| compound | symmetry | case | theory | length of the most stretched Zr–Si bond at 17.5% shear strain [Å] | length of the most stretched Zr–Si bond at 18.6% shear strain [Å] | length of the most stretched Zr–Si bond at 19.2% shear strain [Å] | length of the most stretched Zr–Si bond at 19.7% shear strain [Å] | length of the most stretched Zr–Si bond at 20.1% shear strain [Å] | length of the most stretched Zr–Si bond at 21% shear strain [Å] |
|---|---|---|---|---|---|---|---|---|---|
| ZrSi2 (zirconium disilicide) | Cmcm | C49 (axes c < a < b), (010)-plane shear along [100], relaxed shear with all other stresses zero | DFT (r2SCAN) | 3.129 | 3.187 | 3.223 | 3.277 | 3.323 | 3.421 |